Simulation summary

compound  space group  system  theory  remark  result
GaCaSrSi  Amm2  Sc-for-Ca substitution (ScCa), 1 in 7  r2SCAN  -  lattice constant a 4.134 Å; lattice constant b 4.534 Å; lattice constant c 11.47 Å; mean distance from the doped site to its 7 nearest neighbours 3.075 Å; change in volume per atom -1.536 %
CoScH3(100) surface  Cmcm  5.2 Å film  r2SCAN  doubtful  surface energy 1.6 J/m²